Calculated properties

Crystal	Case	Theory	Remark	Result
direct conversion of solid Os$_{3}$(CO)$_{12}$ into Os$_{3}$(CO)$_{12}$ vapor	molecular crystal in the P21/c structure, primitive cell of 4 formula units	rev-vdW-DF2	this method missed its lab check on differences between like compounds; this functional's sublimation energies depend on the pseudopotentials	static-lattice sublimation energy 118.2 kJ mol⁻¹; solid-to-gas enthalpy change at 298 K 112.5 kJ mol⁻¹; crystal dissociation energy into unrelaxed monomers 126.8 kJ mol⁻¹; intramolecular energy change on going from the crystal conformation to the relaxed gas-phase conformation -8.6 kJ mol⁻¹
Ge-Si bond breaking by H2O in the water-solvated GeH$_{2}$(SiH$_{3}$)-SiH$_{3}$ cluster model of SiGe	adduct-free direct route in pure H₂O, 3 explicit waters in addition to the reactants	DLPNO-CCSD(T)/CBS//B3LYP-D4 plus ωB97M-V/SMD solvation	this method missed its lab check; the change with temperature is unreliable; ωB97M-V's barriers for Ge and SiGe are far above those from measured etch rates	lg(k/s⁻¹) per bond from Eyring theory in pure H2O at 80 °C -19.5; lg(k/s⁻¹) per bond from Eyring theory in pure H2O at 160 °C -14.7
gaseous ZnEtCl	name: chloro(ethyl)zinc	ωB97M-V//ωB97X-D3(BJ)	not checked against measurements	adiabatic ionization energy (AIE) 9.53 eV; adiabatic electron affinity (EA_a) 0.19 eV; vertical detachment energy of the anion 1.21 eV
amorphous In-Ga-O with In:Ga = 1:1	O atom (neighbours Ga at 1.88 Å (which has 3 O), In at 2.12 Å (6 O), In at 2.17 Å (6 O); 3.1 Å from the defect) at an O vacancy (charge 0; the missing O was bonded to 1 In and 2 Ga; nearest metals Ga at 1.5 Å, Ga at 1.6 Å, In at 2.3 Å, In at 3.5 Å and Ga at 3.6 Å), 1 eV smearing, energy calibration from the experimental ZnO peak position	r2SCAN with half a core hole	such values missed their lab check; a learned potential made the glass; includes a lasting rearrangement of the glass	O K-edge onset energy (σ = 0.25 Mb) 531.50 eV; centre of gravity of the oxygen K-edge X-ray absorption spectrum over 528–548 eV 538.26 eV; position of the 1st of 4 absorption peaks at the O K edge 533.7 eV; energy of the 2nd of 4 maxima in the oxygen K-edge X-ray absorption spectrum 536.6 eV; O K-edge XANES peak position (peak 3 of 4) 539.4 eV; 4th peak energy in O K-XANES (of 4 peaks) 547.2 eV
gaseous W(C6H6)(CO)3	-	PBE0-D3(BJ)	-	shortest centre–ligand W–C bond length 1.972 Å; longest tungsten-carbon distance from centre to ligand 2.329 Å; intrinsic atomic orbital charge on the central W 0.37 e; QTAIM charge on the central W 1.41 e
amorphous SiO$_{2}$ film surface with an areal OH density of 4.1/nm²	reaction O-H* + Mo(cht)(CO)3 → O-Mo(CO)3(cht·H)* (Mo(cht)(CO)3 = tricarbonyl(cycloheptatriene)molybdenum) at a full inhibitor layer of trimethoxy(propyl)silane (bound by Si(nPr)(OMe)3 + H* → SiC5H13O2* + CH4O; 2.8 per nm²), 1.45 nm² surface unit cell	r2SCAN+rVV10	not checked against measurements; from a constrained structure, not a true saddle; one patch of a glass that a learned potential made; the slab has a lower form	E$_{TS}$ − E(separated reactants) 2.29 eV; barrier height measured from the adsorbed state 2.89 eV; shift of the transition-state energy by the inhibitor, inhibited less uninhibited surface, each at its best site 2.24 eV
gaseous TaF2⁻	triplet, anion of: tantalum difluoride	ωB97M-V//ωB97X-D3(BJ)	the singlet is spin-contaminated, so the true gap is probably about twice this; a ground state's spin is unsure	singlet energy relative to the triplet (without ZPE) 0.32 eV
alpha-aluminium oxide	complex formed by a nitrogen substitutional on oxygen and hydrogen in an interstitial position ($\mathrm{N_{O}}$–$\mathrm{H_{i}}$), charge +1, C1 symmetry, local vibrational mode: the 2nd highest of 2, a bend or wag of H across its bond to N	DFT-r2SCAN	-	fraction of the mode's kinetic energy localized on the defect's H atom 0.94; vibration angle of the defect's H atom with respect to the c-axis 48 deg